MACE-MPA-0 (machine-learned potential) gives KScZr2O6 (I-42m) a wavenumber of the lowest-lying optical phonon at the Brillouin zone centre (negative if imaginary) of -219.0 cm-1.